DFT results

BLYP run on CuAlSnTe4 (space group I-4, no. 82) (remark: doubtful: it includes the strain energy of another functional's geometry) finished: E_f = -0.30 eV per atom
GW (G₀W₀@r2SCAN) run on cotunnite HfO2 (space group Pnma), +1.2% biaxial strain in the (001) plane finished: calculated band gap Eg = 4.92 eV [measured: unstrained HfO2 (amorphous): band gap = 5.7 eV (electron energy loss spectroscopy)]
r2SCAN+D4 run on gallium antimonide, (001)-plane biaxial strain: -1% finished: cell volume per atom = 28.2 Å³/atom
LDA run on Na2SnCl5F (space group Cm, no. 8) finished: calculated band gap Eg = 2.34 eV
HSE06 run on LiNiP (space group P4/nmm, no. 129) finished: mean density of states in a window of roughly ±0.2 eV centred on EF = 0.487 states/eV per atom
r2SCAN-L run on Ni2AuIn (space group P4/mmm) finished: cell volume per atom = 14.7 Å³/atom
MACE-MPA-0+D3(BJ) (machine-learned potential) run on MgTiIrGa (space group F-43m) finished: cell volume per atom = 14.6 Å³/atom
rev-vdW-DF2 run on BTe (space group Fmm2, no. 42), same cell size and shape as BSe finished: mean density of states in a window of roughly ±0.2 eV centred on EF = 0.114 states/eV per atom
rSCAN run on wurtzite AlSb (space group P63mc), -0.75% biaxial strain in the (0001) plane finished: calculated lowest direct bandgap = 1.496 eV [measured: unstrained AlSb (phase not stated): smallest direct gap = 2.3 eV (0 K, at zone centre)]
r2SCAN run on lanthanum orthoantimonate (space group I41/a, no. 88) (remark: without LO-TO splitting) finished: highest phonon wavenumber at q = 0 (without LO–TO splitting) = 738 cm⁻¹
HSE06 run on Zr2Co2Ag (space group Immm, no. 71), (001)-plane biaxial strain: +1.5% (remark: doubtful: it relaxed to a cell whose proportions differ from the given one's by over 8%) finished: mean density of states in a window of roughly ±0.2 eV centred on EF = 0.563 states/eV per atom, spin polarization near the Fermi level = -12.94 %, largest single-site spin moment (m_max) = 1.727 μ_B, E_strained − E_unstrained = 3.489 meV per atom, avg. in-plane stress (+ = tension) = 1.977 GPa
LDA run on Zn2Al (space group P-3m1, no. 164) finished: calculated band gap Eg = 0.00 eV
vdW-DF run on In4PSb3 (space group P3m1, no. 156) finished: cell volume per atom = 36.2 Å³/atom
PET-MAD-S 1.6+D3(BJ) (machine-learned potential) run on AlGaTe2 (space group Cm, no. 8) finished: E_f = -0.45 eV per atom
r2SCAN+rVV10 run on PbSi3C3Sn (space group Pm, no. 6) finished: mean density of states in a window of roughly ±0.2 eV centred on EF = 0.284 states/eV per atom
PET-OMat-S (machine-learned potential) run on MgYAlSn2 (space group P3m1, no. 156) finished: cell volume per atom = 26.5 Å³/atom
r2SCAN run on Rb2PbSe2O8 (space group R-3m, no. 166), same cell size and shape as K2PbSe2O8 finished: mean NN distance = 1.869 Å, average nearest-neighbor distance at the 10-coordinate Rb site = 2.910 Å
HSE06 run on LaAgMg5 (space group P4/mmm, no. 123) finished: calculated band gap Eg = 0.00 eV
PBEsol+U run on wurtzite zinc(II) selenide, +1% [11-20] uniaxial strain, lateral dimensions fixed finished: calculated band gap Eg = 1.34 eV [measured: unstrained ZnSe (wurtzite, P63mc): band gap = 2.8 eV (0 K, direct)]
SevenNet-0+D3(BJ) (machine-learned potential) run on Ba4SrN2S2 (space group C2/m, no. 12) finished: cell volume per atom = 29.4 Å³/atom
r2SCAN run on In2Ga3P4Sb (space group R3m, no. 160) (remark: without LO-TO splitting) finished: highest phonon wavenumber at q = 0 (without LO–TO splitting) = 368 cm⁻¹
PET-MAD-S 1.6+D3(BJ) (machine-learned potential) run on strontium hexafluorotitanate (space group R-3m, no. 166) finished: E_f = -3.97 eV per atom
r2SCAN run on Pt4Al3Ga (space group Im-3m) (remark: doubtful: the cell and its end members may not have kept one structure) finished: excess enthalpy over a mechanical mixture of Pm-3m PtAl and Pm-3m PtGa = 7.011 meV per atom
r2SCAN run on MoRhCu4 (space group F-43m, no. 216) finished: bulk resistivity at room temperature = 85.6 micro-ohm cm